Computed values

Measurements on NiTi (phase not stated) find a formation enthalpy of -15.9 kcal/mol (298 K). PBEsol predicts that NiTi (P21/m) has an enthalpy of formation of -0.41 eV atom⁻¹.
PET-OMat-S (machine-learned potential) predicts that CrSnS4 (Cmmm) has an enthalpy of formation of -0.28 eV atom⁻¹.